{"compound": "InGa2AsSb2", "space_group": "No. 119", "system": "-0.5% axial strain in the [100] direction", "method": "DFT (LDA)", "strain energy per atom [meV atom⁻¹]": 0.157, "axial stress under uniaxial loading (tensile positive) [GPa]": -0.385}
{"compound": "stannite Cu2ZnGeSe4", "system": "(001)-plane biaxial strain: +3%, cell clamped out of plane", "method": "DFT-PBEsol", "strain energy per atom [meV atom⁻¹]": 16.32, "mean in-plane stress σ∥ (positive = tensile) [GPa]": 3.893}
{"compound": "Ta3NbRu4", "space_group": "I4/mmm", "system": "+1.2% uniaxial strain along [001]", "method": "DFT-PBE", "remark": "doubtful", "strain energy per atom [meV atom⁻¹]": 1.391}
{"compound": "MgZn7O8", "space_group": "No. 8", "system": "+2% axial strain in the [100] direction", "method": "rigid-ion Morse (force field)", "strain energy per atom [meV atom⁻¹]": 1.431, "axial stress under uniaxial loading (tensile positive) [GPa]": 2.049}
{"compound": "K3NaS2O8", "space_group": "P-3m1", "system": "+2.4% biaxial strain in the (10-10) plane, other dimensions held", "method": "optB88-vdW", "strain energy per atom [meV atom⁻¹]": 4.953, "mean in-plane stress σ∥ (positive = tensile) [GPa]": 2.124}
{"compound": "Ag2Cd", "space_group": "No. 71", "system": "(001) biaxial strain, ε = +1.2%", "method": "PET-OMat-S (machine-learned potential)", "strain energy per atom [meV atom⁻¹]": 1.759, "mean in-plane stress σ∥ (positive = tensile) [GPa]": 1.239}
{"compound": "tetragonal CsAuCl3 perovskite", "system": "+0.8% axial strain in the [001] direction", "method": "DFT-PBEsol", "strain energy per atom [meV atom⁻¹]": 0.115, "axial stress under uniaxial loading (tensile positive) [GPa]": 0.253}
{"compound": "WS2", "system": "sheet, +2.4% biaxial strain in its plane", "method": "DFT-PBE", "strain energy per atom [meV atom⁻¹]": 17.61, "average in-plane stress (tensile positive) [N/m]": 3.802}
{"compound": "cubic perovskite KNbO3", "system": "(001) biaxial strain, ε = +2.25%", "method": "DFT-PBEsol", "strain energy per atom [meV atom⁻¹]": 17.29, "mean in-plane stress σ∥ (positive = tensile) [GPa]": 9.231}
{"compound": "Mg3S2Se", "space_group": "P-3m1", "system": "+1% biaxial strain in the (11-20) plane", "method": "PET-MAD-S 1.6 (machine-learned potential)", "strain energy per atom [meV atom⁻¹]": 1.842, "mean in-plane stress σ∥ (positive = tensile) [GPa]": 1.564}
{"compound": "24R-SiC", "space_group": "R3m", "system": "+1.5% uniaxial strain along [0001], other dimensions held", "method": "Tersoff (force field)", "strain energy per atom [meV atom⁻¹]": 3.607, "axial stress under uniaxial loading (tensile positive) [GPa]": 7.761}
{"compound": "Ga2AsSb", "space_group": "No. 26", "system": "+1% axial strain in the [100] direction", "method": "DFT-PBE", "strain energy per atom [meV atom⁻¹]": 0.625, "axial stress under uniaxial loading (tensile positive) [GPa]": 0.809}